{"formula": "MgV2O5 (magnesium vanadium oxide)", "sg": "Cmcm, #63", "xc": "AM05", "largest spin moment on one atom [μB]": 0.989}